Calculated properties

r2SCAN meta-GGA predicts that the (110) surface of orthorhombic Co<sub>5</sub>Ga<sub>3</sub> (space group Cmmm, no. 65) (top layer CoGa, then 2 Co) has a work function of 4.6 eV.

r²SCAN+rVV10 predicts that the (10-2) surface of C11H11NO5Zn (space group P-1) (ending in H (out of COH2) over CH2 (out of C5H3), half a plane of H, O (out of O2H), half a plane of H, OH (out of O2H), half a plane of H, N, C4H (out of C5H3), C, ZnCH, O, 3 C, COH (out of COH2) and H, from the bulk band edges) has an electron affinity of 2.6 eV.